Computed values

r2SCAN run on lanthanum lutetium oxide (LaLuO₃) (P3m1) finished: harmonic average of the effective mass of holes over crystal directions = 1.252 m_0
PW91 run on GeSi (Imm2), -1.6% uniaxial strain along [100] (remark: doubtful) finished: electron effective mass m* = 0.25 m_0
BLYP run on GeIrNiSi (Pmc2₁), -1.5% uniaxial strain along [010] finished: computed VBM–CBM gap = 0.00 eV
HSE06 run on AlIn₃N₄ (Cm), -2.25% biaxial strain in the (010) plane, other dimensions held finished: computed direct gap E_g,dir = 1.702 eV
PBE run on AlGaO₃ (R3c) finished: cell volume per atom = 9.4 A^3/atom
CHGNet 0.3.0 (machine-learned potential) run on AlAs₂In₂Sb (Imm2), +1% uniaxial strain along [001] (remark: without LO-TO splitting) finished: highest Γ-point phonon frequency = 251 1/cm
PET-OMat-S (machine-learned potential) run on Al₆CuIr (P6̄m2) finished: K_0 = 115 GPa
TPSS run on GePdPtSi (P2₁/m), -1% biaxial strain in the (100) plane finished: density of states N(E) averaged over approximately E_F ± 0.2 eV = 0.258 states/eV per atom, strain energy = 2.179 meV per atom, mean biaxial stress (tension positive) = -2.203 GPa
PBE run on N₂STi₂ (Cmc2₁) finished: computed direct gap E_g,dir = 1.434 eV
PBE run on AuPb₄Rh (I422), +0.8% uniaxial strain along [110] finished: cell volume per atom = 25.1 A^3/atom
PBEsol run on Hf5ZrN6 (C2/m), -3% biaxial strain in the (001) plane finished: maximum first-shell Zr–neighbour separation r_max = 2.263 Å, strain perpendicular to the (001) plane = 2.746 %
PBE run on Al₂AsBP₂ (Imm2) finished: computed direct gap E_g,dir = 0.767 eV
PBEsol run on MoO₆W (Imma), +0.5% biaxial strain in the (100) plane finished: strain energy = 0.569 meV per atom, mean biaxial stress (tension positive) = 2.004 GPa
WC run on AuScSe₂ (I4₁/amd), on the lattice of AgScSe2 finished: density of states N(E) averaged over approximately E_F ± 0.2 eV = 0.257 states/eV per atom
rVV10 run on As₄SSb₂Te₈ (C2/m) finished: cell volume per atom = 30.2 A^3/atom
PET-OMat-S (machine-learned potential) run on C₂SiSn (P6₃mc), -1.5% uniaxial strain along [0001] finished: cell volume per atom = 13.2 A^3/atom
HSE06@PBE run on NbO₈TaY₂ (C2), -2.25% biaxial strain in the (100) plane finished: computed VBM–CBM gap = 5.70 eV
PBEsol run on Cr₄FeMnS₈ (F4̄3m), -3% uniaxial strain along [110] (remark: not the ground state) finished: crystallographic density D_x = 3.998 g/cm3, ⟨d_NN⟩ = 2.311 Å, minimum first-shell distance around Mn = 2.302 Å, maximum first-shell Mn–neighbour separation r_max = 2.311 Å, mean transverse strain ε_trans = 0.936 %
PBEsol run on YAl3O6 (R3), +0.8% uniaxial strain along [0001] (remark: doubtful) finished: harmonic average of the effective mass of holes over crystal directions = 2.128 m_0
PBE+U run on Co₇InO₁₂ (Im3̄) finished: a-axis length = 7.154 Å
r2SCAN run on NaTlMnO4 (Cmcm) finished: magnetic moment per atom = 0.00 μB per atom
GFN1-xTB (tight binding) run on CSi₁₁ (P3m1) finished: cell volume per atom = 20.1 A^3/atom
PW91 run on Ta2NbN3 (P-62m) finished: density of states N(E) averaged over approximately E_F ± 0.2 eV = 0.125 states/eV per atom
SevenNet-0 (machine-learned potential) run on Cu2GaAlO4 (P-3m1) finished: elastic constant C44 = 24.16 GPa, Poisson's ratio (Hill) = 0.345, polycrystalline longitudinal sound velocity = 6.586 km s⁻¹, v_t (polycrystal) = 3.203 km s⁻¹, θ_D from elastic constants = 484.8 K
PBE+D3(BJ) run on MoVS4 (P-6m2), +0.5% biaxial strain in the (0001) plane finished: computed VBM–CBM gap = 0.00 eV
PET-OMAD-S (machine-learned potential) run on S₄WZr, nanosheet, +1% uniaxial strain in its plane, at right angles to a shortest lattice vector, other dimensions held finished: strain energy = 0.880 meV per atom, σ_2D (uniaxial, tensile positive) = 0.868 N/m
vdW-DF2 run on InN₃ScY (P3m1), +1.5% shear strain between [11-20] and [1-100] (remark: doubtful) finished: harmonic average of the effective mass of holes over crystal directions = 0.514 m_0
r2SCAN run on Tl3SbS3 (R3m), +2.25% uniaxial strain along [11-20] finished: cell volume per atom = 29.3 A^3/atom
rigid-ion Morse (force field) run on titanium orthosilicate (TiSiO₄) (I4₁md), at 4.5 GPa finished: cell volume per atom = 9.3 A^3/atom
PBE run on AsFe₂IZr₂ (R3m), at 10 GPa finished: volume strain ε_V = -6.145 %
PBEsol run on Zn2AsI (P-6m2), at 0.5 GPa finished: cell volume per atom = 21.5 A^3/atom
MACE-MPA-0+D3(BJ) (machine-learned potential) run on BaCaO₁₂Sb₄ (P3̄1m) finished: formation enthalpy = -2.17 eV/atom